First-principles data

Compound & Space group & System & Method & Remark & Result \\
\hline
WN & Pm-3m & point defect In_{N}, rich limits set by the pure elements or spontaneous vacancies, ignoring other compounds & PBEsol on r²SCAN geometries & not checked against measurements & In impurity formation energy in the W-rich limit, referenced to bulk In 4.50 eV; In impurity formation energy in the N-rich limit, referenced to bulk In 5.60 eV \\
excess Zr atom in non-crystalline Ni50Ta50 & - & relaxed from the largest voids, mean over sites & PBEsol on r²SCAN geometries & not checked against measurements; a learned potential made the glass & heat of solution relative to bulk Zr 0.62 eV; E_sol(TS) of the lowest-barrier hop, ref. bulk Zr 2.30 eV \\
HfC & Fm-3m & point defect Os_{C}, rich limits set by the pure elements or spontaneous vacancies, ignoring other compounds & PBEsol on r²SCAN geometries & not checked against measurements & Os impurity formation energy in the Hf-rich limit, referenced to bulk Os 6.75 eV; Os impurity formation energy in the C-rich limit, referenced to bulk Os 7.97 eV \\
Ta4N5 & I4/m & V_N–B complex, the lowest of the inequivalent N sites, B next to 5 Ta, including the vacancy's formation, B taken from α-rhombohedral B, removed N referred to the pure element & PBEsol on rescaled r²SCAN geometries & not checked against measurements & solution energy without ZPE correction 2.55 eV \\
TaB2 & P6/mmm & V_B–C complex, C next to 3 B, including the vacancy's formation, C taken from CH4 with release of H2, removed B referred to the pure element & RPBE on rescaled r²SCAN geometries & not checked against measurements; the real crystal is probably full of vacancies, unlike this ideal one & solution energy without ZPE correction 4.12 eV; impurity solution energy after r2SCAN zero-point correction 3.57 eV \\
an extra Ga atom in amorphous Ga2O3 & - & charge +3, Fermi level at mid-gap, mean over cells' lowest sites & DD-PBE0 on r²SCAN geometries & not checked against measurements; a learned potential made the glass & solution energy relative to a free Ga atom -6.49 eV \\
TaN & P-6m2 & Ge on Ta's site, rich limits set by the pure elements or spontaneous vacancies, ignoring other compounds & r2SCAN meta-GGA & not checked against measurements & Ge impurity formation energy in the Ta-rich limit, referenced to bulk Ge 4.92 eV; Ge impurity formation energy in the N-rich limit, referenced to bulk Ge 2.26 eV \\
ZrB2 & P6/mmm & point defect Bi_{B}, rich limits set by the pure elements or spontaneous vacancies, ignoring other compounds & r2SCAN meta-GGA & not checked against measurements; may not be converged with the cell's size & Bi impurity formation energy in the Zr-rich limit, referenced to bulk Bi 8.43 eV; Bi impurity formation energy in the B-rich limit, referenced to bulk Bi 10.03 eV \\